Calculated properties

When the antipolar Pbca phase of HfO2 with Sr substituted on 6.25% of the cation sites and 3.12% of the O sites vacant for charge compensation (cell and ions relaxed to zero stress, single Hf30Sr2O62 SQS cell) is calculated with r2SCAN+rVV10, the mean Bader charge on Sr atoms is 1.60 e, the mean Bader charge on Hf atoms is 2.72 e and the mean Bader charge on O atoms is -1.37 e.
We ran ωB97M(2)//PBE0-D3(BJ) on the gas-phase reaction MoF4 → MoF3 + F and found that its enthalpy of reaction at 298 K is 437.8 kJ/mol.
When an adlayer of N(CH3)2 on Si-terminated tetragonal MoSi2(112) (1.24 nm² cell) is calculated with rev-vdW-DF2 (remark: not checked against measurements), the Ē_f per adsorbate (θ = 0.8 nm⁻², zero of energy: CH4(g), NH3(g), H2(g)) is 0.63 eV, the Ē_f per adsorbate (θ = 1.6 nm⁻², zero of energy: CH4(g), NH3(g), H2(g)) is 0.63 eV, the Ē_f per adsorbate (θ = 2.4 nm⁻², zero of energy: CH4(g), NH3(g), H2(g)) is 0.67 eV, the Ē_f per adsorbate (θ = 3.2 nm⁻², zero of energy: CH4(g), NH3(g), H2(g)) is 0.71 eV, the Ē_f per adsorbate (θ = 4.0 nm⁻², zero of energy: CH4(g), NH3(g), H2(g)) is 0.77 eV and the Ē_f per adsorbate (θ = 4.8 nm⁻², zero of energy: CH4(g), NH3(g), H2(g)) is 0.87 eV.
We ran r2SCAN with HSE06 band edges + a polaron self-interaction correction on a Ca-for-Al substitution (Ca(Al)) in wurtzite aluminum nitride [P63mc] (growth conditions chosen to minimise the dopant's formation energy, chemical potentials of -1.15 eV (Ca) and -2.23 eV (Al) referenced to the elements) (remark: not converged with the cell's size; not checked against measurements) and found that its E_form at the VBM (q = 0) is 3.37 eV.
When Ge-doped t-Hf0.5Zr0.5O2 (P42/nmc, 6.25% Ge on cation sites) (εxx = εyy = +2% referred to the polar phase's (111) plane, this phase's own lowest-energy orientation, one SQS realization, Hf15Zr15Ge2O64) is calculated with r2SCAN+rVV10 (remark: the tetragonal cell is distorted, and is tetragonal only on average), the mean Z* of Ge is 3.90 e, the mean Z* of Hf is 5.24 e, the mean Z* of Zr is 5.33 e and the mean Z* of O is -2.60 e.
We ran transition-state theory on rev-vdW-DF2//r2SCAN+rVV10 on the reaction O-H* + Ru(PhEt)(Et-chd) → O-Ru(Et-chd)(PhEt·H)* (Ru(PhEt)(Et-chd) = (1-ethyl-1,4-cyclohexadiene)(ethylbenzene)ruthenium) on amorphous Ta2O5 with 4.7 OH per nm² (1.27 nm² cell, gas at 10 Pa) (remark: this method missed its lab check on sticking probabilities; a lower path may exist; one patch of a glass that a learned potential made; the slab has a lower form; with estimated vibrations) and found that its lg(k/s⁻¹) for the reaction starting from the adsorbed state, 250 °C is 2.5.
When the initial uptake of Hf(NO3)4 after the inhibitor aniline (100 Pa; a full layer wherever it stays) on bare W(110) versus amorphous SiO2 with 4.1 OH per nm² (precursor at 10 Pa) is calculated with transition-state theory on r2SCAN+rVV10 (no better than guessing on published processes) (remark: this method missed its lab check on sticking probabilities; first steps on ideal surfaces, not a film's selectivity; one patch of a glass that a learned potential made; the limits are for a further step that takes 1 s or no time; the slab has a lower form; this approach missed its lab check on selectivity; uptake on W(110) is rough), the lower limit of log10 r_uptake(W(110)) − log10 r_uptake(SiO2) at 150 °C is 0.0 and the upper bound for the uptake rate on W(110) relative to that on SiO2, as log10, at 150 °C is 1.8.
We ran HSE06-D3(BJ)//r2SCAN+rVV10 on the reaction O-HfCl3* + tBuOH → O-HfCl2(OtBu)* + HCl (co-reactant's ligand exchange; following O-H* + HfCl4 → O-HfCl3* + HCl; the grafted Hf is bonded to one O and one OH of the surface) on low-cristobalite SiO2(101) with 4.9 single silanol groups per square nanometre (1.63 nm² surface cell) (remark: r2SCAN+rVV10 missed its lab check on barriers) and found that its activation energy from the adsorbed state is 0.85 eV, its transition state energy with respect to the isolated reactants is -0.27 eV, its reverse reaction barrier relative to the adsorbed product state is 0.04 eV and its Ea,overall incl. desorption (largest energy increase from any state to a later one) is 1.22 eV.